Calculated properties

PBE+D3(BJ) gives Zn₅Se₃Te₂ [Imm2, orthorhombic] (uniaxially strained by +2% along [001], zero transverse strain) a calculated smallest direct gap of 0.699 eV.